DFT results

[HSE06 ΔSCF on r2SCAN+rVV10 geometries] hydroxylated bixbyite In2O3(111) substrate with 3.4 × 10¹⁴ bridging OH groups/cm², surface In atom (bonded to 5 O; 1.5 Å below the adsorbate-free surface's top heavy atom) beside the adsorbed product of the step O-GaMe2* + H2O → O-GaMe(OH)* + CH4 (earlier: GaMe3 binds at O-H and loses Me as CH4), θ = 0.56 nm⁻² (remark: its lab check passed, but had no case like this; its calibration, in a metal, may not carry over; the product may have lower forms): BE(In 3d5/2) relative to E_vac of the surface prior to adsorption (single-line experimental calibration) = 448.81 eV